Calculated properties

At the HISS level, intermetallic BaIr (P63/mmc) shows a density of electronic states g(E) within roughly 0.2 eV on either side of the Fermi level of 0.357 states/eV per atom and an average vF of 7.936 10⁵ m/s.